DFT results

## trigonal CrI6LiRb2(10-10) (P-3m1), film thickness 20.5 Å
HISS results
ionization potential: 6.18 eV

## WTiO4 (I41md), (110) surface, 11.9 Å film
OFR2 results
remark: doubtful: it includes the strain energy of another functional's geometry
surface energy: 1.14 J/m²

## TaNbMo2 (P4/mmm), (110) surface, 4.5 Å film
optB88-vdW results
remark: doubtful: it includes the strain energy of another functional's geometry
surface energy: 2.78 J/m²

## tetragonal Al2KNaSi2 (P4mm), Ge substitutional on Al (GeAl), 1 out of 16
GGA-PBEsol results
calculated gap between filled and empty levels: 0.000 eV

## monoclinic MnPd6Rh2 (C2/m)
GGA-PBEsol results
remark: not the ground state
density of states within about 0.4 eV of the Fermi level: 1.380 states/eV per atom
spin polarisation near the Fermi level: 18.68 %
largest spin moment on one atom: 3.587 μB

## monoclinic As3GaIn5P3 (Pm), Cd substitutional on In (CdIn) (site 2 of 5), 1 out of 10
HSE06 results
remark: doubtful
net spin moment of the cell: 0.000 μB
largest spin moment on one atom: 0.000 μB

## monoclinic Cl2Sc2SeTe (C2/c)
SG4 results
remark: doubtful: it includes the strain energy of another functional's geometry
formation energy: -1.69 eV per atom

## hexagonal InPd2Ti(10-10) (P63/mmc), film thickness 11.4 Å
GGA-PBEsol results
work function: 4.61 eV

## tetragonal AgAu2Pd9 (P4/mmm), neutral Pd vacancy (VPd) (site 4 of 4), 24 atoms per supercell, pure elements as reference
r²SCAN results
formation energy: 1.12 eV

## Co2NiTa, (100)-oriented slab, about 9 Å thick, with ruthenium in place of the outermost cobalt
GGA-PBEsol results
density of states within about 0.2 eV of the Fermi level: 1.088 states/eV per atom
spin polarisation near the Fermi level: -18.69 %
largest spin moment on one atom: 0.928 μB

## orthorhombic GaInPSb(100) (Pmm2), film thickness 18.9 Å
r2SCAN+rVV10 results
surface energy: 0.50 J/m²

## Cu3NiO4 (Fmmm)
LDA results
remark: doubtful: it includes the strain energy of another functional's geometry
formation energy: -0.86 eV per atom

## rhombohedral HgS4Zn3 (R3m), neutral Hg vacancy (VHg) (site 2 of 2), 48 atoms per supercell, pure elements as reference
GGA-PBEsol results
formation energy: 1.75 eV

## 211 MAX phase AlCTa2, In substitutional on Ta (InTa), 1 out of 16
vdW-DF3-opt1 results
remark: doubtful: it includes the strain energy of another functional's geometry
substitution energy: 3.65 eV

## trigonal Au3BiIn3Sb2 (P3m1)
MS-B86bl results
remark: doubtful: it includes the strain energy of another functional's geometry
formation energy: -0.15 eV per atom

## SeTeZr, 2D slab
r2SCAN+D3(BJ)-ATM results
ionization potential: 5.02 eV

## ZrPtSi2 (Cmcm), (001) surface, 5.9 Å film
r2SCAN+SOC results
calculated band gap: 0.00 eV

## TiTa2Ru4Al (R-3m), (11-20) surface, 4.3 Å film
WC results
density of states within about 0.2 eV of the Fermi level: 0.614 states/eV per atom

## hexagonal BaBi3Ti(10-10) (P63/mmc), film thickness 19.5 Å
r²SCAN results
surface energy: 0.28 J/m²

## hexagonal As2La2Rh(11-20) (P63/mmc), film thickness 6.4 Å
r²SCAN results
surface energy: 1.23 J/m²

## tetragonal Hf5Te4 (I4/m), La substitutional on Hf (LaHf) (13-fold site), 20% La doping
HSE12s results
density of states within about 0.4 eV of the Fermi level: 0.642 states/eV per atom

## cubic BNi6Sn2(111) (Fm-3m), film thickness 8.7 Å
r²SCAN results
mean distance to the nearest neighbour: 2.086 Å
distance between the film's outermost nuclei: 7.022 Å
shortest distance between two atoms: 1.902 Å

## Zn3SSeTe (Imm2), I substituting for Se, 1 in 5
MACE-MPA-0 (machine-learned potential) results
substitution energy: 0.73 eV

## BaIrCu (C2/m), (100) surface, 10.6 Å film
r2SCAN+SOC results
work function: 2.44 eV